| crystal | symmetry | system | method | theoretical band gap [eV] |
|---|---|---|---|---|
| SrLa2SnO6 | R3, No. 146 | (0001) in-plane biaxial strain of -1% | DFT (PBEsol) | 3.5 |
| C6H10O6 | C2, No. 5 | at a pressure of 4 GPa | rVV10 | 3.8 |
| Fe8Co4SnGe3 | P-43m, No. 215 | - | r²SCAN-L | 0.0 |
| C22H12S2 | P21, No. 4 | at a pressure of 4 GPa | HSE06+D3(BJ) | 1.7 |
| FeCr2SnO6 | R3, No. 146 | - | HSE06 hybrid DFT | 0.0 |
| InBiSi2O7 | C2, No. 5 | - | B3PW91 | 5.0 |
| C18H12N4 | P-1, No. 2 | at a pressure of 1 GPa | HISS | 2.5 |
| Ru2CoNiSi4 | Cmmm, No. 65 | - | DFT-LDA | 0.0 |